Crystal  Theory  Work of separation [J/m²]  Shortest distance across [Å]  Interface dipole [eV]
ZnAl2O4(110) grown on CdTe(110)  r2SCAN+rVV10  0.515  2.14  0.650